TiCoNi2 [Amm2] was studied in PBEsol+DMFT at 600 K with a fixed double counting, paramagnetic, where its charge gap of the paramagnetic DMFT solution equals 0.0 eV, its DFT+DMFT mass enhancement factor equals 1.57, its DMFT electronic specific heat coefficient per formula unit equals 16.1 mJ/(mol K²), its largest equal-time local moment ⟨m_z²⟩^(1/2) from dynamical mean-field theory (DMFT) equals 1.62 μ_B and its maximum single-axis long-lived local moment of the paramagnetic phase from DMFT equals 0.41 μ_B.
V3Te [Pm-3n] was studied in r²SCAN+rVV10, where its E_form equals -0.22 eV atom⁻¹.
Within HSE06, the strontium iridium phosphide SrIr2P2 [P3_221, #154] is found to have a theoretical Eg^dir of 0.62 eV.
Within r2SCAN, X2-scandium oxyorthosilicate is found to have a magnetic moment of 0.00 Bohr magnetons per atom.